Simulation summary

crystal  symmetry  theory  volume [Å³ per atom]
MgSnTe₂  R3̄m  DFT (r2SCAN)  29.5